First-principles data

Zr₂PtPdCu₂In₂ in #115, neutral zirconium on the palladium site (Zr_Pd), 32-atom simulation cell, with respect to the elemental phases by r2SCAN+SOC (remark: doubtful: it includes the strain energy of another functional's geometry) => energy of formation 2.98 eV
TaRu₃IrCo₃ in #115, neutral tantalum on the cobalt site (Ta_Co) (next to 2 Co, 2 Ir, 6 Ru and 2 Ta), 32-atom simulation cell, with respect to the elemental phases by r2SCAN+rVV10 => energy of formation -0.57 eV
In₇GaSe₇S in #6, neutral selenium vacancy defect (v_Se) (site 2 of 7), 32-atom simulation cell, with respect to the elemental phases by rVV10 => energy of formation 2.13 eV
Cd₂OS in #36, neutral oxygen vacancy defect (v_O), 32-atom simulation cell, with respect to the elemental phases by HSE06 (remark: doubtful: it includes the strain energy of another functional's geometry) => energy of formation 2.57 eV
Pb₃Sn₃SSe₅ in #156, neutral tin on the selenium site (Sn_Se) (site 2 of 5), 36-atom simulation cell, with respect to the elemental phases by PET-OMat-S (machine-learned potential) => energy of formation 2.18 eV
Hf₃TiSe₈ in #166, neutral oxygen interstitial defect (Oᵢ), 24-atom simulation cell, with respect to the elemental phases by r2SCAN+D3(BJ) => energy of formation -1.84 eV
Y₂AgGa₉ in #123, neutral gallium vacancy defect (v_Ga) (site 2 of 4), 24-atom simulation cell, with respect to the elemental phases by PBEsol (remark: doubtful) => energy of formation 1.28 eV
Mg14YSn in Amm2, neutral C interstitial, 32-atom cell, from the pure elements by rSCAN (remark: doubtful: it includes the strain energy of another functional's geometry) => energy of formation 0.12 eV
In₇GaP₇As in #6, neutral indium vacancy defect (v_In) (site 4 of 7), 32-atom simulation cell, with respect to the elemental phases by PET-OMat-S (machine-learned potential) => energy of formation 3.29 eV
W2Se3Te in P-6m2, neutral W-on-Te antisite, 48-atom cell, from the pure elements by HSE06 (remark: doubtful: it includes the strain energy of another functional's geometry) => energy of formation 4.94 eV
Y5HfN6 in C2/m, neutral Y vacancy (site 2 of 3), 36-atom cell, from the pure elements by HSE06 (remark: doubtful: it includes the strain energy of another functional's geometry) => energy of formation 4.81 eV
La2PdNi4Sb3 in P-4m2, neutral Sb vacancy (5-fold site), 30-atom cell, from the pure elements by r2SCAN+rVV10 => energy of formation 3.05 eV
LaAuAs in #156, neutral carbon interstitial defect (Cᵢ), 27-atom simulation cell, with respect to the elemental phases by PBEsol => energy of formation 2.36 eV
Mg₂Sc₃Ag₃ in #2, neutral silver on the scandium site (Ag_Sc) (next to 6 Ag, 4 Mg and 4 Sc), 32-atom simulation cell, with respect to the elemental phases by rMS-RPBEl (remark: doubtful: it includes the strain energy of another functional's geometry) => energy of formation 0.29 eV
TaIrCoAl in #99, neutral aluminum on the tantalum site (Al_Ta), 32-atom simulation cell, with respect to the elemental phases by HSE06 (remark: doubtful: it includes the strain energy of another functional's geometry) => energy of formation 0.19 eV
RuCoNi₂Si₈ in #139, neutral nickel on the silicon site (Ni_Si) (site 2 of 2), 24-atom simulation cell, with respect to the elemental phases by PBEsol (remark: doubtful: it relaxed to a cell whose proportions differ from the given one's by over 8%) => energy of formation 0.98 eV
Ti3Ru8Al5 in I4mm, neutral Ru vacancy (site 1 of 4), 32-atom cell, from the pure elements by PET-OMat-S (machine-learned potential) => energy of formation 1.77 eV
Sr₄Mg₃Al in #123, neutral magnesium vacancy defect (v_Mg) (8-fold site), 32-atom simulation cell, with respect to the elemental phases by PET-MAD-S 1.6 (machine-learned potential) => energy of formation 0.53 eV
Ba₄CaSn₃O₁₂ in #229, neutral calcium on the tin site (Ca_Sn), 40-atom simulation cell, with respect to the elemental phases by optB88-vdW (remark: doubtful: it includes the strain energy of another functional's geometry) => energy of formation 1.28 eV
MgLa₁₂In₃ in #123, neutral lanthanum vacancy defect (v_La) (site 4 of 5), 32-atom simulation cell, with respect to the elemental phases by HSE06 (remark: doubtful: it includes the strain energy of another functional's geometry) => energy of formation 1.26 eV
LiH₃N₃C₃O₃Cl in #160, neutral hydrogen vacancy defect (v_H), 28-atom simulation cell, with respect to the elemental phases by LDA (remark: doubtful: it includes the strain energy of another functional's geometry) => energy of formation 3.29 eV
ZrCuGa in #216, neutral zirconium vacancy defect (v_Zr), 48-atom simulation cell, with respect to the elemental phases by HSE06 (remark: doubtful: it includes the strain energy of another functional's geometry) => energy of formation 4.05 eV
Ta₇VC₈ in #2, neutral tantalum vacancy defect (Va_Ta) (site 4 of 4), 32-atom simulation cell, with respect to the elemental phases by MACE-MPA-0 (machine-learned potential) => energy of formation 4.36 eV
Mo₃SnS₅Se₃ in #156, neutral tin on the sulfur site (Sn_S) (site 1 of 5), 36-atom simulation cell, with respect to the elemental phases by HSE06+D3(BJ) (remark: doubtful: it includes the strain energy of another functional's geometry) => energy of formation 2.93 eV